Formula & Symmetry & System & Theory & Remark & Result \\
\hline
Ru(0001) fully covered with fcc-site H & - & O atom (in HO4Ru; bonded to H and Ru) of reacted RuO4 (turned into HO4Ru (with H from the slab, on Ru)), at a coverage of 0.99/nm² & RPBE ΔSCF on r²SCAN+rVV10 geometries & not checked against measurements; other products may be lower & BE(O 1s) + Φ(adsorbate-free surface) − BE(O 1s, O bonded to Ru in RuO4 gas) -3.68 eV \\
InGaZnO4 & P2/m & vacancy of O, Ga and Zn ordered in rows, charge 0, on the O site with 2 Ga at 1.88 to 2.15 Å and 2 Zn at 1.97 Å, atom: O with 2 Ga at 1.86 to 1.92 Å and 2 Zn at 2.01 to 2.28 Å, 2.6 Å from the defect & HSE06 ΔSCF on r²SCAN geometries & such values missed their lab check & ΔEB(O 1s) relative to the same site in the perfect lattice 0.24 eV; O 1s core-level binding energy shift relative to the average over O sites in the perfect crystal 0.52 eV \\